Simulation summary

B2GP-PLYP-D3(BJ)//ωB97X-D3(BJ) predicts that the gas-phase dissociative ionization e⁻ + MoOCl(NEt2) → MoOCl⁺ + NEt2 + 2 e⁻ (remark: not checked against measurements; a ground state's spin is unsure) has a 0 K thermochemical threshold energy of 11.74 eV.

B2GP-PLYP-D3(BJ)//ωB97X-D3(BJ) gives the gas-phase dissociative ionization e⁻ + Si(NMe2)3(OiPr) → Si(NMe2)3 + OiPr⁺ (rearranged) + 2 e⁻ (remark: not checked against measurements) a 0 K thermochemical threshold energy of 10.88 eV.

PBE0-D3(BJ)//ωB97X-D3(BJ) predicts that the gas-phase ion-pair formation e⁻ + GeHMe2Cl → GeMe2Cl⁺ + H⁻ + e⁻ (remark: not checked against measurements) has a 0 K thermochemical threshold energy of 9.73 eV.

PBE0-D3(BJ)//ωB97X-D3(BJ) gives the gas-phase dissociative electron attachment e⁻ + AlH(OEt) → AlH + OEt⁻ (remark: not checked against measurements) a 0 K thermochemical threshold energy of 1.90 eV.

ωB97M-V//ωB97X-D3(BJ) gives I-atom loss on electron ionization of gaseous LuI2 (products: LuI⁺ + I + 2 e⁻) (remark: not checked against measurements) a 0 K thermochemical threshold energy of 10.03 eV.

r2SCAN-D4//ωB97X-D3(BJ) gives O-atom loss on electron ionization of gaseous MoOF3 (products: MoF3⁺ + O + 2 e⁻) (remark: not checked against measurements) a 0 K thermochemical threshold energy of 15.57 eV.

PBE0-D3(BJ)//ωB97X-D3(BJ) predicts that the gas-phase dissociative ionization e⁻ + PMe2(iPr) → PMe(iPr) + CH3⁺ + 2 e⁻ (remark: not checked against measurements) has a 0 K thermochemical threshold energy of 13.04 eV.

CCSD(T)//ωB97X-D3(BJ) predicts that I-atom loss on electron ionization of gaseous GeF3I (products: GeF3⁺ + I + 2 e⁻) (remark: not checked against measurements) has a 0 K thermochemical threshold energy of 12.81 eV.

r2SCAN-D4//ωB97X-D3(BJ) gives the gas-phase dissociative electron attachment e⁻ + MoCl4(PMe3)2 → MoCl3(PMe3)2 + Cl⁻ (remark: not checked against measurements) a 0 K thermochemical threshold energy of -0.22 eV.

r2SCAN-D4//ωB97X-D3(BJ) predicts that O-atom loss on electron ionization of gaseous GeOCl2 (products: GeCl2⁺ + O + 2 e⁻) (remark: not checked against measurements) has a 0 K thermochemical threshold energy of 13.43 eV.

B2GP-PLYP-D3(BJ)//ωB97X-D3(BJ) predicts that the gas-phase dissociative electron attachment e⁻ + InCl(OtBu) → InCl + OtBu⁻ (remark: not checked against measurements) has a 0 K thermochemical threshold energy of -0.63 eV.

ωB97M-V//ωB97X-D3(BJ) gives the gas-phase dissociative ionization e⁻ + InPhCl2 → InCl2 + Ph⁺ + 2 e⁻ (remark: not checked against measurements) a 0 K thermochemical threshold energy of 11.22 eV.

PBE0-D3(BJ)//ωB97X-D3(BJ) gives the gas-phase dissociative electron attachment e⁻ + GaH2(SMe) → GaH(SMe) + H⁻ (remark: not checked against measurements) a 0 K thermochemical threshold energy of 2.64 eV.

B2GP-PLYP-D3(BJ)//ωB97X-D3(BJ) predicts that the gas-phase ion-pair formation e⁻ + TiHF3 → TiF3⁺ + H⁻ + e⁻ (remark: not checked against measurements) has a 0 K thermochemical threshold energy of 11.15 eV.

r2SCAN-D4//ωB97X-D3(BJ) gives the gas-phase ion-pair formation e⁻ + Pd(allyl)(NH2) → Pd(NH2)⁻ + allyl⁺ + e⁻ (remark: not checked against measurements) a 0 K thermochemical threshold energy of 9.91 eV.

PBE0-D3(BJ)//ωB97X-D3(BJ) gives the gas-phase dissociative electron attachment e⁻ + InEt2 → InEt⁻ + C2H5 (remark: not checked against measurements) a 0 K thermochemical threshold energy of 0.64 eV.

PBE0-D3(BJ)//ωB97X-D3(BJ) gives the gas-phase ion-pair formation e⁻ + Si(CH2tBu)(OMe)3 → Si(OMe)3⁻ + CH2tBu⁺ (rearranged) + e⁻ (remark: not checked against measurements) a 0 K thermochemical threshold energy of 8.96 eV.

B2GP-PLYP-D3(BJ)//ωB97X-D3(BJ) predicts that Si(NCO)⁻ formation by electron attachment to gas-phase SiF(NCO) with loss of a neutral fluorine atom (remark: not checked against measurements) has a 0 K thermochemical threshold energy of 5.06 eV.

r2SCAN-D4//ωB97X-D3(BJ) gives the dipolar dissociation (DD) channel e⁻ + WOF4(AsH3) → F⁻ + [WOF3(AsH3)]⁺ + e⁻ (gas phase) (remark: not checked against measurements) a 0 K thermochemical threshold energy of 9.41 eV.

PBE0-D3(BJ)//ωB97X-D3(BJ) predicts that the gas-phase dissociative ionization e⁻ + Hf(NMe2)3(NEtMe) → Hf(NMe2)3⁺ + NEtMe + 2 e⁻ (remark: not checked against measurements) has a 0 K thermochemical threshold energy of 9.19 eV.

PBE0-D3(BJ)//ωB97X-D3(BJ) gives the gas-phase dissociative electron attachment e⁻ + SnMe3Ph → SnMe3⁻ + Ph (remark: not checked against measurements) a 0 K thermochemical threshold energy of 1.82 eV.

r2SCAN-D4//ωB97X-D3(BJ) gives electron-impact dissociative attachment of AlCl3(C2H4) gas forming AlCl2(C2H4) and Cl⁻ (remark: not checked against measurements) a 0 K thermochemical threshold energy of 0.69 eV.

r2SCAN-D4//ωB97X-D3(BJ) predicts that the gas-phase dissociative ionization e⁻ + SiPhCl3 → SiCl3 + Ph⁺ + 2 e⁻ (remark: not checked against measurements) has a 0 K thermochemical threshold energy of 12.25 eV.

PBE0-D3(BJ)//ωB97X-D3(BJ) predicts that the gas-phase ion-pair formation e⁻ + BF2(NH2) → BF(NH2)⁺ + F⁻ + e⁻ (remark: not checked against measurements) has a 0 K thermochemical threshold energy of 11.17 eV.